DFT results

BaAg2O2 [I41/amd]; r²SCAN; cell volume per atom 18.5 Å³/atom
Ga8TeSe7 [P3m1], uniaxial strain ε = +0.5% along [11-20]; PET-OMat-S+D3(BJ) (machine-learned potential); cell volume per atom 25.2 Å³/atom